DFT results

Formula & Symmetry & measured & Method & Result \\
\hline
Cu2S & P43212 & density = 5.93 g/cm³ (tetragonal, quenched high-pressure form, specific gravity); Cu2S (γ (chalcocite), P21/c): smallest direct gap = 1.83 eV (film, 300 K, transmission and reflection) & HSE06 hybrid DFT & calculated direct gap E$_g$^dir 1.56 eV; theoretical density 5.83 g cm⁻³; energy relative to the most stable decomposition products 20 meV per atom \\
Cs4Pt3S5 & R-3 & - & r2SCAN meta-GGA & B$_0$ 23 GPa \\